{"formula": "InP", "case": "uniaxial strain ∥ [111]: +2%, transverse dimensions constant", "xc": "PET-MAD-S 1.6+D3(BJ) (machine-learned potential)", "minimum optical phonon frequency ω_min at the Γ point (imaginary modes negative) [cm⁻¹]": 286.5}